Calculated properties

r²SCAN run on Si(111), with one Cl on each top Si atom, then modified (Cl replaced by F: 0.9 per nm²), recoil ejection of SiF from the surface, kick along the outward normal to the group SiF as a whole, which has 3 Si-Si bonds to the surface and whose Si lies 2.07 Å below the highest atom, 1.15 nm² cell at 0 K finished: mean length of its Si-Si bonds to the surface (before the kick) = 2.35 Å, Si-F bond length within the group (before the kick) = 1.61 Å, total Bader charge of the group (before the kick) = -0.08 e